Compound & Space group & Case & Functional & Density of states within about 0.2 eV of the Fermi level [states/eV per atom] & Energy relative to the unstrained cell [meV/atom] & Uniaxial stress, positive in tension [GPa] \\
\hline
Pd$_7$V & I4/mmm & uniaxial strain ∥ [110]: +2%, transverse dimensions constant & HISS & 0.397 & 5.137 & 5.274 \\